First-principles data

Q: What does transition-state theory with Eckart tunneling on ωB97M-V//ωB97X-D3(BJ) give for the gas-phase protolysis Cu(dmap)2 + CH3CH(CH3)OH → Cu(CH3CH(CH3)O)(dmap) + Hdmap (Hdmap: 1-dimethylamino-2-propanol, dmap: 1-dimethylamino-2-propoxide) (remark: this method missed its lab check on rates; in ωB97M-V at 300 °C it's limited by the products' separation, so only an upper bound; overstated, as the saddle lies below the reactants)?
A: The log10 of the bimolecular rate constant in cm³/(molecule·s) at 100 °C (high-pressure limit) is -20.2, the log10 of the bimolecular rate constant in cm³/(molecule·s) at 200 °C (high-pressure limit) is -17.7, the log10 of the bimolecular rate constant in cm³/(molecule·s) at 300 °C (high-pressure limit) is -16.1 and the log10 of the bimolecular rate constant in cm³/(molecule·s) at 400 °C (high-pressure limit) is -15.7.